Task: estimate the rev-vdW-DF2//r2SCAN+rVV10 result for RuO4 adsorbed on NH2-terminated α-cristobalite SiO2(101) (4.9 NH2/nm²) (cell footprint 1.63 nm²) (remark: not checked against measurements; the slab has a lower form; the surface is metastable, as it has a lower form).
Answer: molecular adsorption energy (negative if bound) -0.34 eV